Simulation summary

Mo$_{2}$WMgN$_{6}$ in R3m, no. 160 by r²SCAN -> computed band-gap energy 1.14 eV
orthorhombic Li2CuVS4 in Pma2, no. 28 by HSE -> computed band-gap energy 2.30 eV
Zn$_{3}$SeS$_{2}$ in Imm2, no. 44 by r²SCAN -> computed band-gap energy 2.31 eV
In$_{3}$AsS$_{3}$ in Cm, no. 8 by HSE -> computed band-gap energy 1.25 eV
ZrHf$_{3}$O$_{8}$ in P$\bar{4}$2m, no. 111 by HSE -> computed band-gap energy 6.13 eV
KCsSb in Pnma, no. 62 by DD-RSH-CAM with spin-orbit coupling -> computed band-gap energy 1.04 eV
GaBiSe$_{2}$ in R$\bar{3}$m, no. 166 by r2SCAN+rVV10 -> computed band-gap energy 0.00 eV
InSbS$_{3}$ in Pnma, no. 62 by HSEsol -> computed band-gap energy 2.11 eV
BiKTeSe in R3m, no. 160 by HSE -> computed band-gap energy 1.78 eV
Si$_{11}$As$_{4}$ in P$\bar{3}$m1, no. 164 by HSE -> computed band-gap energy 1.08 eV
Cr2SiO5 in I41/amd by HSE -> computed band-gap energy 4.65 eV
Cd$_{4}$TeS$_{3}$ in P3m1, no. 156 by G0W0 with spin-orbit coupling -> computed band-gap energy 0.77 eV
Sr3Ca2Ge2N6 in C2/m by r²SCAN -> computed band-gap energy 2.45 eV
SnMg$_{2}$S$_{4}$ in Cmmm, no. 65 by HSE -> computed band-gap energy 2.18 eV; vs experimental value: SnMg2S4 (orthorhombic, Pnma): band gap 2.05 eV (approximate)
IBr in Cmcm, no spin by HSE06+D3 -> computed band-gap energy 2.40 eV
Li$_{2}$Si$_{2}$O$_{5}$ in P2$_{1}$/c, no. 14 by HSE -> computed band-gap energy 7.08 eV